Crystal; Symmetry; System; Theory; Remark; Result; lab value
t-ZrO2; -; -; r2SCAN; -; "ρ 6.03 g/cm³; decomposition energy ΔEd (compound minus competing phases) 27 meV per atom; cohesion energy 7.51 eV/atom"; "density 6.1 g/cm³ (tetragonal); ZrO2 (phase not stated): cohesive energy 7.573 eV per atom (heats of formation)"
FeF4; Fdd2; -; r²SCAN+U; -; formation energy per atom -2.07 eV/atom; -
Ba3Mo2As4; Cmcm; -; r2SCAN; -; "ρ 5.73 g/cm³; decomposition energy ΔEd (compound minus competing phases) 41 meV per atom; cohesion energy 4.14 eV/atom; Fermi-level density of states 0.32 per eV per atom"; -
MgSi7As2; I-4m2; -; r²SCAN+rVV10; -; compression modulus 84 GPa; -
W2NiCu; P-1; -; r2SCAN; the magnetic order is undecided; "maximum atomic magnetic moment μ_max 0.86 μB; μ0M 0.00 T; absolute DOS spin polarization at EF 0.00 %; E(lowest non-FM order) − E(FM) 0.0 meV per magnetic atom"; -
PtAlNbO6; P2/m; -; r2SCAN; -; "ρ 7.36 g/cm³; decomposition energy ΔEd (compound minus competing phases) 20 meV per atom; cohesion energy 5.89 eV/atom"; -
BiSi2O4; C2; -; r²SCAN+rVV10; -; "μ0M 0.00 T; absolute DOS spin polarization at EF 0.00 %; E(lowest non-FM order) − E(FM) -7 meV per magnetic atom"; -
TiTaO3; Pmmn; -; r²SCAN+U; -; cell volume per atom 11.5 Å^3/atom; -
Sr2NiRhO6; I4/m; -; r²SCAN+U; -; formation energy per atom -1.91 eV/atom; -
KC12(PF6); P-1; (001)-oriented surface; r²SCAN+rVV10; -; E_surf 0.10 J/m2; -
Th2HfO6; P2/c; -; HSE06; -; calculated minimum direct band gap 6.44 eV; -
NiPd2F6; P21/c; -; r²SCAN+U; -; "ρ 5.50 g/cm³; decomposition energy ΔEd (compound minus competing phases) 13 meV per atom"; -